Crystal  System  Theory  Remark  Result
bare Mo(110)  surface Mo atom (bonded to H and 10 Mo; level with the adsorbate-free surface's top heavy atom; one of 6 alike) beside reacted AsH3 (split into As (on Mo) and 3 × H (on Mo)), coverage 0.89 per nm²  RPBE ΔSCF on r²SCAN+rVV10 geometries  its lab check passed, but had no case like this; other products may be lower  core-level Mo 3d5/2 binding energy (from the Fermi level, calibrated to one measured line) 227.71 eV; core-level Mo 3d5/2 binding-energy shift (relative to the substrate's own line) -0.18 eV
GaN(0001) slab with a mixed top termination of 75% Ga–OH and 25% Ga–H2O  Mo atom (in ClMoO2; bonded to 2 O and Cl, and to 3 O of the surface) of the adsorbed product of the step O-H* + MoO2Cl2 → O-MoO2Cl* + HCl, coverage 0.95 per nm²  PBEsol ΔSCF on r²SCAN+rVV10 geometries  its lab check passed, but had no case like this; the slab has an unscreened polarization field; the surface is metastable, as it has a lower form; the slab's own field lowers the top's lines by roughly 0.2 eV against the substrate's; its calibration, in a metal, may not carry over; the product may have lower forms; less sure, as electrons probably drifted into a level that the hole pulls down; functionals disagree widely; less sure for a transition metal in a compound  core-level Mo 3d5/2 binding energy (from the vacuum level of the adsorbate-free surface, calibrated to one measured line) 236.29 eV
amorphous SiO2 with 4.1 OH per nm²  Mo atom (in a molecule with no bond to the surface; bonded to 4 N) of intact adsorbed Mo(NMe2)4, coverage 0.69 per nm²  r²SCAN ΔSCF on r²SCAN+rVV10 geometries  its lab check passed, but had no case like this; one small patch, and a learned potential made the glass; the surface is metastable, as it has a lower form; its calibration, in a metal, may not carry over; at best metastable, as a reacted form is lower; less sure for a transition metal in a compound  core-level Mo 3d5/2 binding energy (from the vacuum level of the adsorbate-free surface, calibrated to one measured line) 234.18 eV